Computed values

* AlCoFeMnSc$_2$ (P2$_1$/m), m/n superlattice, m = 1, n = 1: PBEsol average nearest-neighbor distance around Mn (CN = 6) 2.464 angstrom, average nearest-neighbor distance around Fe (CN = 6) 2.455 angstrom
* CaMnO$_2$ (Pmmn), m/n superlattice, m = 4, n = 4: r2SCAN (remark: not the ground state) average nearest-neighbor distance around Mn (CN = 6) 2.268 angstrom